Simulation summary

In the lab, unstrained MgSiN2 (Pna21) shows a band gap of 5.6 eV (X-ray emission and absorption). HSE06 predicts that orthorhombic MgSiN2 ((100) plane strained biaxially by +0.75%) has a calculated band gap of 5.5 eV.